elementary step CHCHC(O)CHCCHC* + * → CCHC(O)CHCCHC* + H* on Ru(0001)
functional: RPBE//rev-vdW-DF2
remark: not checked against measurements
reaction energy (each species adsorbed separately): -0.33 eV

CCCHCHCC(ads) → CCHCHCC(ads) + C(ads) on Mo(111)
functional: r2SCAN+rVV10//rev-vdW-DF2
remark: not checked against measurements
reaction energy (each species adsorbed separately): 0.67 eV